Computed values

compound; symmetry; system; theory; remark; result
T2-MgAl2C2; P-3m1; temperature: 300, grain: 20, mass of: Mg, mass: 6.0; Boltzmann equation in r2SCAN, with Mg's mass set to 6; -; "κ_l,avg (300 K, BTE, r2SCAN, mass of one element modified) 22.09 W/m·K; largest eigenvalue of κ_lat (r2SCAN, phonon BTE, T = 300 K, one element's mass altered) 24.70 W/m·K; lattice thermal conductivity along the least conductive direction at room temperature (BTE, r2SCAN, one element's atomic mass modified) 16.86 W/m·K; κ_lat anisotropy ratio (max/min) at room temperature from the r2SCAN phonon BTE with mass substitution on a single element 1.46; direction-averaged κ_L at room temperature without isotope scattering (r2SCAN phonon BTE, modified atomic mass for one element) 22.22 W/m·K; r²SCAN BTE mode-averaged phonon linewidth normalized by frequency at room temperature with mass substitution on one element 1.30 %"
orthorhombic SnCaO3; -; temperature: 300, grain: 20, mass of: Ca, mass: 87.6; Boltzmann equation in r2SCAN, with Ca's mass set to 87.6; -; "κ_l,avg (300 K, BTE, r2SCAN, mass of one element modified) 6.28 W/m·K; largest eigenvalue of κ_lat (r2SCAN, phonon BTE, T = 300 K, one element's mass altered) 6.42 W/m·K; lattice thermal conductivity along the least conductive direction at room temperature (BTE, r2SCAN, one element's atomic mass modified) 6.21 W/m·K; κ_lat anisotropy ratio (max/min) at room temperature from the r2SCAN phonon BTE with mass substitution on a single element 1.03; direction-averaged κ_L at room temperature without isotope scattering (r2SCAN phonon BTE, modified atomic mass for one element) 6.35 W/m·K; r²SCAN BTE mode-averaged phonon linewidth normalized by frequency at room temperature with mass substitution on one element 2.41 %"
NpSc6O12; R-3; temperature: 300, grain: 50, mass of: Sc, mass: 164.9; Boltzmann equation in r2SCAN, with Sc's mass set to 164.9; without scattering by spins; "κ_l,avg (300 K, BTE, r2SCAN, mass of one element modified) 5.22 W/m·K; largest eigenvalue of κ_lat (r2SCAN, phonon BTE, T = 300 K, one element's mass altered) 6.27 W/m·K; lattice thermal conductivity along the least conductive direction at room temperature (BTE, r2SCAN, one element's atomic mass modified) 4.70 W/m·K; κ_lat anisotropy ratio (max/min) at room temperature from the r2SCAN phonon BTE with mass substitution on a single element 1.33; direction-averaged κ_L at room temperature without isotope scattering (r2SCAN phonon BTE, modified atomic mass for one element) 5.23 W/m·K; a-axis lattice thermal conductivity κ_lat at room temperature with mass substitution on one element (r2SCAN, phonon BTE) 4.70 W/m·K"
Al2Si2O7; C2/c; temperature: 300, mass of: Al, mass: 300.0; Boltzmann equation in r2SCAN, with Al's mass set to 300; -; "κ_l,avg (300 K, BTE, r2SCAN, mass of one element modified) 16.66 W/m·K; largest eigenvalue of κ_lat (r2SCAN, phonon BTE, T = 300 K, one element's mass altered) 18.17 W/m·K; lattice thermal conductivity along the least conductive direction at room temperature (BTE, r2SCAN, one element's atomic mass modified) 15.14 W/m·K; κ_lat anisotropy ratio (max/min) at room temperature from the r2SCAN phonon BTE with mass substitution on a single element 1.20; direction-averaged κ_L at room temperature without isotope scattering (r2SCAN phonon BTE, modified atomic mass for one element) 16.68 W/m·K; r²SCAN BTE mode-averaged phonon linewidth normalized by frequency at room temperature with mass substitution on one element 0.88 %"